Calculated properties

We ran r²SCAN on the 13 non-hydroxyl O atoms (those within 4 Å of the defect) at interstitial H (charge -1; as a hydroxyl; nearest metals Ga at 2.4 Å, Ga at 2.6 Å, Ga at 2.6 Å, In at 2.7 Å and In at 3.4 Å) in amorphous ternary oxide containing indium and gallium in a mole ratio of 1 to 1 (remark: not checked against measurements; a learned potential made the glass; metals trap two of the electrons, and in HSE06 such forms are almost never as stable as charge +1; without the cell's charged background, about 0.2 eV higher per unit of positive charge) and found that its mean initial-state O 1s binding-energy shift (relative to the same atoms without the defect) is 0.05 eV.

When the 12 non-hydroxyl O atoms (those within 4 Å of the defect) at interstitial H (charge +1; as a hydroxyl; nearest metals Zn at 2.4 Å, Zn at 2.5 Å, In at 2.6 Å, In at 2.7 Å and In at 2.7 Å) in amorphous ternary oxide containing indium and zinc in a mole ratio of 1 to 3 is calculated with r²SCAN (remark: not checked against measurements; a learned potential made the glass; without the cell's charged background, about 0.2 eV higher per unit of positive charge), the mean initial-state O 1s binding-energy shift (relative to the same atoms without the defect) is 0.11 eV.

We ran r²SCAN on the 11 O atoms (those within 4 Å of the defect) at an O vacancy holding one H (charge -1; as H on metal; the missing O was bonded to 2 In and 2 Zn; nearest metals Zn at 1.8 Å, Zn at 2.0 Å, In at 2.3 Å, In at 2.7 Å and Zn at 3.4 Å) in amorphous ternary oxide containing indium and zinc in a mole ratio of 1 to 5 (remark: not checked against measurements; a learned potential made the glass; it may ionize in a larger cell; metals trap two of the electrons, and in HSE06 such forms are almost never as stable as charge +1; without the cell's charged background, about 0.2 eV higher per unit of positive charge) and found that its mean initial-state O 1s binding-energy shift (relative to the same atoms without the defect) is 0.00 eV.

When the 17 non-hydroxyl O atoms (those within 4 Å of the defect) at two interstitial H from a split H2 (charge 0; as one H on metal and a hydroxyl; the metals nearest to either H are Zn at 1.6 Å, Zn at 1.9 Å, Ga at 2.3 Å, Zn at 2.5 Å and In at 2.7 Å) in amorphous In-Ga-Zn oxide (In:Ga:Zn = 3:1:2) is calculated with r²SCAN (remark: not checked against measurements; a learned potential made the glass; includes a lasting rearrangement of the glass), the mean initial-state O 1s binding-energy shift (relative to the same atoms without the defect) is 0.03 eV.

We ran r²SCAN on the 13 O atoms (those within 4 Å of the defect) at an O vacancy (charge +2; the missing O was bonded to 2 In, 1 Ga and 1 Zn; nearest metals Ga at 2.1 Å, In at 2.3 Å, Zn at 2.6 Å, In at 3.1 Å and Zn at 3.3 Å) in amorphous In-Ga-Zn-O (In:Ga:Zn = 1:2:1) (remark: not checked against measurements; a learned potential made the glass; without the cell's charged background, about 0.2 eV higher per unit of positive charge) and found that its mean initial-state O 1s binding-energy shift (relative to the same atoms without the defect) is 0.15 eV.

When the model's 2 O atoms bonded to three Hf and one In in the amorphous HfO2 in a stack of a-HfO₂ on a-InGaZnO₄ is calculated with PBEsol on HSE06 geometries (remark: atoms' shifts narrowly missed their lab check; one small model of the interface), the mean initial-state O 1s binding-energy shift (relative to the mean line inside the amorphous HfO2) is 0.62 eV, the lowest initial-state O 1s binding-energy shift (relative to the mean line inside the amorphous HfO2) is 0.45 eV and the highest initial-state O 1s binding-energy shift (relative to the mean line inside the amorphous HfO2) is 0.78 eV.

When the 15 non-hydroxyl O atoms (those within 4 Å of the defect) at interstitial H (charge -1; as a hydroxyl; nearest metals In at 2.5 Å, In at 2.5 Å, In at 2.6 Å, In at 2.8 Å and In at 3.2 Å) in amorphous ternary oxide containing indium and gallium in a mole ratio of 3 to 1 is calculated with r²SCAN (remark: not checked against measurements; a learned potential made the glass; metals trap two of the electrons, and in HSE06 such forms are almost never as stable as charge +1; includes a lasting rearrangement of the glass; without the cell's charged background, about 0.2 eV higher per unit of positive charge), the mean initial-state O 1s binding-energy shift (relative to the same atoms without the defect) is -0.08 eV.

We ran r²SCAN on the 19 O atoms (those within 4 Å of the defect) at an O vacancy with one H 3.2 Å away (charge -1; as H on metal; the missing O was bonded to 1 In, 1 Ga and 2 Zn; the metals nearest to the vacant site are Ga at 1.5 Å, In at 1.9 Å, Zn at 2.2 Å, In at 3.0 Å and In at 3.6 Å) in amorphous In-Ga-Zn-O (In:Ga:Zn = 2:1:2) (remark: not checked against measurements; a learned potential made the glass; metals trap two of the electrons, and in HSE06 such forms are almost never as stable as charge +1; without the cell's charged background, about 0.2 eV higher per unit of positive charge) and found that its mean initial-state O 1s binding-energy shift (relative to the same atoms without the defect) is -0.12 eV.

When the 12 O atoms (those within 4 Å of the defect) at interstitial H (charge -1; as H on metal; nearest metals In at 1.9 Å, In at 2.1 Å, Ga at 2.3 Å, Ga at 2.6 Å and In at 2.8 Å) in amorphous In-Ga-Zn-O (In:Ga:Zn = 10:1:1) is calculated with r²SCAN (remark: not checked against measurements; a learned potential made the glass; usually not the lowest form at this charge; without the cell's charged background, about 0.2 eV higher per unit of positive charge), the mean initial-state O 1s binding-energy shift (relative to the same atoms without the defect) is -0.01 eV.

When the 13 O atoms (those within 4 Å of the defect) at an O vacancy holding one H (charge +1; as H on metal; the missing O was bonded to 4 In; nearest metals In at 2.0 Å, In at 2.3 Å, In at 2.4 Å, In at 2.5 Å and In at 3.3 Å) in amorphous In-Ga oxide (In:Ga = 2:1) is calculated with r²SCAN (remark: not checked against measurements; a learned potential made the glass; includes a lasting rearrangement of the glass; without the cell's charged background, about 0.2 eV higher per unit of positive charge), the mean initial-state O 1s binding-energy shift (relative to the same atoms without the defect) is 0.02 eV.

We ran r²SCAN on the 11 O atoms (those within 4 Å of the defect) at an O vacancy (charge +2; the missing O was bonded to 3 In; nearest metals In at 1.9 Å, In at 2.0 Å, In at 2.2 Å, In at 3.7 Å and In at 3.9 Å) in amorphous ternary oxide containing indium and zinc in a mole ratio of 5 to 1 (remark: not checked against measurements; a learned potential made the glass; without the cell's charged background, about 0.2 eV higher per unit of positive charge) and found that its mean initial-state O 1s binding-energy shift (relative to the same atoms without the defect) is 0.10 eV.

When the 12 O atoms (those within 4 Å of the defect) at an O vacancy holding one H (charge -1; as H on metal; the missing O was bonded to 2 In, 1 Ga and 1 Zn; nearest metals Ga at 2.1 Å, In at 2.2 Å, Zn at 2.2 Å, In at 2.4 Å and Zn at 3.2 Å) in amorphous In-Ga-Zn-O (In:Ga:Zn = 1:3:2) is calculated with r²SCAN (remark: not checked against measurements; a learned potential made the glass; it may ionize in a larger cell; metals trap two of the electrons, and in HSE06 such forms are almost never as stable as charge +1; without the cell's charged background, about 0.2 eV higher per unit of positive charge), the mean initial-state O 1s binding-energy shift (relative to the same atoms without the defect) is -0.15 eV.